Calculated properties

Si(100)-(2×1) surface with all dimers doubly occupied by H (one per dimer atom), recoil ejection of Si from the surface, kick along the outward normal to the Si atom, which has 4 Si-Si bonds to the surface and lies 2.61 Å below the highest atom, 1.18 nm² cell at 0 K, one trajectory after a recoil of 12.36 eV by r2SCAN molecular dynamics => magnetic moment within the Si's atomic spheres (at 5.97 fs) 0.00 μB, magnetic moment within the Si's atomic spheres (at 12.64 fs) 0.00 μB, magnetic moment within the Si's atomic spheres (at 18.95 fs) 0.00 μB, magnetic moment within the Si's atomic spheres (at 27.7 fs) 0.03 μB, magnetic moment within the Si's atomic spheres (at 36.4 fs) 0.01 μB, magnetic moment within the Si's atomic spheres (at 46.03 fs) 0.01 μB